{"compound": "Sr2MnP2", "space_group": "Ibam", "method": "PBE", "maximum local magnetic moment [μ_B]": 3.33, "J_s [T]": 0.00, "ferromagnetic stabilization energy relative to the lowest competing magnetic order [meV per magnetic atom]": -430}
{"compound": "Fe2 S1", "space_group": "Cmcm, no. 63", "method": "r2SCAN+rVV10", "maximum local magnetic moment [μ_B]": 3.12, "J_s [T]": 1.45, "abs((N_↑ − N_↓)/(N_↑ + N_↓)) at E_F [%]": 9, "ferromagnetic stabilization energy relative to the lowest competing magnetic order [meV per magnetic atom]": 0.0}
{"compound": "Ag1 Cs1 F6 Rb1", "space_group": "I-4m2, no. 119", "method": "r2SCANh", "maximum local magnetic moment [μ_B]": 0.39, "J_s [T]": 0.00, "ferromagnetic stabilization energy relative to the lowest competing magnetic order [meV per magnetic atom]": -1}
{"compound": "Cr1 Ge1 O3", "space_group": "P2_1/c, no. 14", "method": "r2SCAN+U", "maximum local magnetic moment [μ_B]": 3.14, "J_s [T]": 0.00, "ferromagnetic stabilization energy relative to the lowest competing magnetic order [meV per magnetic atom]": -2.3}
{"compound": "Ge2 Lu1 Y2", "space_group": "P4/mbm, no. 127", "method": "r²SCAN", "remark": "the magnetic order is undecided", "maximum local magnetic moment [μ_B]": 0.05, "J_s [T]": 0.03, "abs((N_↑ − N_↓)/(N_↑ + N_↓)) at E_F [%]": 9, "ferromagnetic stabilization energy relative to the lowest competing magnetic order [meV per magnetic atom]": 0.1}
{"compound": "BiCmBr6", "space_group": "P-31c, no. 163", "method": "r2SCAN+rVV10", "remark": "the magnetic order is undecided", "maximum local magnetic moment [μ_B]": 6.75, "J_s [T]": 0.29, "ferromagnetic stabilization energy relative to the lowest competing magnetic order [meV per magnetic atom]": 0.0}
{"compound": "U5N4F", "space_group": "P-1", "method": "r²SCAN", "maximum local magnetic moment [μ_B]": 1.90, "J_s [T]": 0.00, "abs((N_↑ − N_↓)/(N_↑ + N_↓)) at E_F [%]": 0.0, "ferromagnetic stabilization energy relative to the lowest competing magnetic order [meV per magnetic atom]": -25}
{"compound": "Co2 Cr1 F6", "space_group": "P4_2/mnm, no. 136", "method": "PBE+U", "maximum local magnetic moment [μ_B]": 3.19, "J_s [T]": 0.00, "ferromagnetic stabilization energy relative to the lowest competing magnetic order [meV per magnetic atom]": -29}
{"compound": "F4 Mn1 Rb1", "space_group": "C2/m, no. 12", "measured": "F4 Mn1 Rb1 (phase not stated): ordered moment = 2.97 μB (for Mn, 1.5 K, neutron powder diffraction)", "method": "r2SCAN+U", "maximum local magnetic moment [μ_B]": 3.29, "J_s [T]": 0.49, "ferromagnetic stabilization energy relative to the lowest competing magnetic order [meV per magnetic atom]": 0.0}
{"compound": "Ag1 Cs1 O4 P1", "space_group": "Cmme, no. 67", "method": "HSE06", "maximum local magnetic moment [μ_B]": 0.48, "J_s [T]": 0.00, "ferromagnetic stabilization energy relative to the lowest competing magnetic order [meV per magnetic atom]": -51}
{"compound": "Mn3Fe", "space_group": "P63/mmc", "method": "PBE", "maximum local magnetic moment [μ_B]": 0.56, "J_s [T]": 0.00, "abs((N_↑ − N_↓)/(N_↑ + N_↓)) at E_F [%]": 0.0, "ferromagnetic stabilization energy relative to the lowest competing magnetic order [meV per magnetic atom]": -1}
{"compound": "manganese dihydrogen diphosphate (MnH2P2O7)", "space_group": "C2/c, no. 15", "method": "r2SCAN+U", "maximum local magnetic moment [μ_B]": 4.21, "J_s [T]": 0.00, "ferromagnetic stabilization energy relative to the lowest competing magnetic order [meV per magnetic atom]": -1}
{"compound": "As2 Cs2 Ni1", "space_group": "Cmcm, no. 63", "method": "r²SCAN", "remark": "the magnetic order is undecided", "maximum local magnetic moment [μ_B]": 0.29, "J_s [T]": 0.00, "abs((N_↑ − N_↓)/(N_↑ + N_↓)) at E_F [%]": 0.0, "ferromagnetic stabilization energy relative to the lowest competing magnetic order [meV per magnetic atom]": -2}
{"compound": "cobalt trifluoride (CoF3)", "space_group": "R-3c, no. 167", "measured": "ordered moment = 4.4 μB (rhombohedral VF3 type, for Co, neutron diffraction)", "method": "r2SCAN+rVV10", "maximum local magnetic moment [μ_B]": 3.01, "J_s [T]": 0.00}
{"compound": "Mn2Fe7Pt3Si8", "space_group": "P4/mmm", "method": "PBE", "maximum local magnetic moment [μ_B]": 3.43, "J_s [T]": 0.00, "abs((N_↑ − N_↓)/(N_↑ + N_↓)) at E_F [%]": 0.0, "ferromagnetic stabilization energy relative to the lowest competing magnetic order [meV per magnetic atom]": -331}
{"compound": "Ba1 F5 Fe1", "space_group": "Cm, no. 8", "method": "r²SCAN", "maximum local magnetic moment [μ_B]": 3.92, "J_s [T]": 0.00, "ferromagnetic stabilization energy relative to the lowest competing magnetic order [meV per magnetic atom]": -29.9}
{"compound": "MoF3", "space_group": "Pm-3m", "measured": "MoF3 (rhombohedral VF3 type, R-3c): ordered moment = 3 μB (for Mo, approximate, neutron diffraction)", "method": "r2SCAN+U", "maximum local magnetic moment [μ_B]": 1.74, "J_s [T]": 0.00, "ferromagnetic stabilization energy relative to the lowest competing magnetic order [meV per magnetic atom]": -91}
{"compound": "manganese selenite (MnSeO3)", "space_group": "Pnma, no. 62", "measured": "ordered moment = 4.64 μB (perovskite, for Mn, 2.6 K, neutron powder diffraction)", "method": "r2SCAN+rVV10", "maximum local magnetic moment [μ_B]": 4.19, "J_s [T]": 0.00, "ferromagnetic stabilization energy relative to the lowest competing magnetic order [meV per magnetic atom]": -29}
{"compound": "Fe5 Li4 O24 P6", "space_group": "P1, no. 1", "method": "r2SCAN+U", "maximum local magnetic moment [μ_B]": 4.02, "J_s [T]": 0.10, "ferromagnetic stabilization energy relative to the lowest competing magnetic order [meV per magnetic atom]": -16}
{"compound": "Gd1 Mo1 N4 Ti1", "space_group": "C2/m, no. 12", "method": "r²SCAN", "maximum local magnetic moment [μ_B]": 6.87, "J_s [T]": 1.02, "abs((N_↑ − N_↓)/(N_↑ + N_↓)) at E_F [%]": 8, "ferromagnetic stabilization energy relative to the lowest competing magnetic order [meV per magnetic atom]": 1}
{"compound": "Be4 N3 Ni2", "space_group": "P-3m1, no. 164", "method": "PBE", "maximum local magnetic moment [μ_B]": 0.92, "J_s [T]": 0.32, "abs((N_↑ − N_↓)/(N_↑ + N_↓)) at E_F [%]": 10, "ferromagnetic stabilization energy relative to the lowest competing magnetic order [meV per magnetic atom]": 0.0}
{"compound": "Cu1 F6 Ga1 K1", "space_group": "P4/nmm, no. 129", "method": "r2SCAN+rVV10", "maximum local magnetic moment [μ_B]": 0.72, "J_s [T]": 0.00, "ferromagnetic stabilization energy relative to the lowest competing magnetic order [meV per magnetic atom]": -111.8}
{"compound": "YFeCo4", "space_group": "Cmmm", "method": "r²SCAN", "maximum local magnetic moment [μ_B]": 2.87, "J_s [T]": 1.24, "abs((N_↑ − N_↓)/(N_↑ + N_↓)) at E_F [%]": 67, "ferromagnetic stabilization energy relative to the lowest competing magnetic order [meV per magnetic atom]": 163}
{"compound": "LaMnNi4", "space_group": "P6/mmm", "method": "PBE", "maximum local magnetic moment [μ_B]": 3.21, "J_s [T]": 0.00, "abs((N_↑ − N_↓)/(N_↑ + N_↓)) at E_F [%]": 0.0, "ferromagnetic stabilization energy relative to the lowest competing magnetic order [meV per magnetic atom]": -24}